{"formula": "Ag2Au3Co3", "sg": "Pm", "xc": "r2SCAN meta-GGA", "formation energy [eV per atom]": 0.23}